Within r²SCAN+rVV10//PBE0-D3(BJ), the gas-phase reaction Al(C2H5)Cl2 → AlCl2 + C2H5 (remark: not checked against measurements) is found to have a ΔH_rxn at 298 K of 296.5 kJ mol⁻¹.